Calculated properties

| Compound | Space group | Case | Functional | Remark | Surface energy σ [J/m^2] |
|---|---|---|---|---|---|
| ZnGa4Al5 | P2/m | (110) surface, 4.1 Å film | DFT (LDA) | doubtful: it includes the strain energy of another functional's geometry | 0.8 |
| PdNi4 (100) | C2/m, no. 12 | d_slab = 3.6 Å | DFT-r2SCAN | doubtful: it includes the strain energy of another functional's geometry | 2.1 |
| Pt2Ni (100) | I4/mmm, no. 139 | d_slab = 8.1 Å | DFT-PBEsol | - | 2.4 |
| Eu2CN2Cl2 | C2/m | (100) surface, 4.7 Å film | DFT-HSE06 | doubtful: it includes the strain energy of another functional's geometry | 0.6 |
| PtAgCu2 (110) | P4/mmm, no. 123 | d_slab = 3.9 Å | r2SCAN+SOC | doubtful: it includes the strain energy of another functional's geometry | 1.7 |
| BaAl2S4 (100) | I422, no. 97 | d_slab = 15.3 Å | DFT-r2SCAN | - | 0.3 |
| LaPt3Al2 (110) | Cmcm, no. 63 | d_slab = 19.0 Å | DFT-r2SCAN | - | 1.6 |
| MoMnGaC (11-20) | P-3m1, no. 164 | d_slab = 4.4 Å | DFT-r2SCAN | - | 2.1 |
| GaAlAsSb (010) | Cm, no. 8 | d_slab = 8.0 Å | DFT (LDA) | doubtful: it includes the strain energy of another functional's geometry | 0.6 |
| RuNbO4 | I41md | (110) surface, 9.6 Å film | HISS | doubtful: it includes the strain energy of another functional's geometry | 1.4 |
| CoPt2 (001) | I41/amd, no. 141 | d_slab = 17.2 Å | DFT-PBEsol | - | 2.8 |
| BaZn2Al5 (010) | Immm, no. 71 | d_slab = 11.0 Å | DFT-HSE06 | doubtful: it includes the strain energy of another functional's geometry | 0.9 |
| Ta4Pt (100) | I4/m, no. 87 | d_slab = 3.5 Å | DFT-PBEsol | - | 2.6 |
| Bi2Se2Te | Immm | (100) surface, 10.6 Å film | HISS+SOC | doubtful: it includes the strain energy of another functional's geometry | 0.3 |
| Sc2Rh3Ga (10-10) | P-3m1, no. 164 | d_slab = 7.6 Å | r2SCAN+SOC | doubtful: it includes the strain energy of another functional's geometry | 2.0 |
| LaVO4 (001) | I41/a, no. 88 | d_slab = 14.8 Å | DFT-HSE06 | - | 0.6 |